Computed values

DFT (r2SCAN) run on RhCo3O [Pm-3m] finished: total magnetic moment per atom = 1.26 Bohr magnetons per atom